DFT results

HfZr2Se6 (No. 164) | r2SCAN+rVV10 | total magnetic moment per atom 0.0 μB per atom
NaInTe2 (No. 140) | G0W0 from r2SCAN (with r2SCAN's spin-orbit coupling added) | computed G0W0+SOC direct–fundamental gap difference 0.27 eV
C3S2 (No. 64) | HSE06 | computed direct gap Eg^dir 2.55 eV
NaPt4S8(0001) surface (No. 166) | r2SCAN+rVV10 | surface formation energy 0.2 J m⁻²
Li5TaO5 (C2/m), N on O's site | the study of a defect (r2SCAN, along one configuration coordinate) | full width at half-maximum (FWHM) of the defect-related PL band at 300 K 0.76 eV | defect Huang-Rhys factor S 21.1
Ta3W (No. 71), C_i | r²SCAN | ΔV on adding one C atom 7.4 Å³ | change in total cell magnetisation on addition of one carbon atom 0.00 μB
RuIr3 (I4/mmm), (111) surface | r²SCAN | surface formation energy 3.0 J m⁻²
Mg4Ag5In (No. 166) | r²SCAN | average volume per atom 18 Å3/atom
Mg31WC48 (No. 8) | r²SCAN | average volume per atom 11 Å3/atom
NbRh3Al2 (No. 164) | r²SCAN | density 8.77 g/cc | cohesive energy of the solid 5.82 eV per atom | DOS at the Fermi level 0.90 per eV per atom
K2Se3 (Cmc21) | r2SCAN+rVV10 | enthalpy of formation -1.0 eV per atom
AgMgGaTe3 (No. 8) | HSE06 | total magnetic moment per atom 0.0 μB per atom
Hf2TiN(20-21) surface (No. 194) | r²SCAN | surface formation energy 2.0 J m⁻²
As3Te4 (No. 166) | LDA | shear modulus G 19 GPa | Young's modulus E 51 GPa
Na3AlP2 (Ibam), (141) surface | r2SCAN+rVV10 | surface formation energy 0.6 J m⁻²
ErSbO4 (No. 2) | HSE06 (remark: 4f levels left out) | computed direct gap Eg^dir 4.36 eV | bandgap calculated with spin–orbit coupling (SOC) 4.28 eV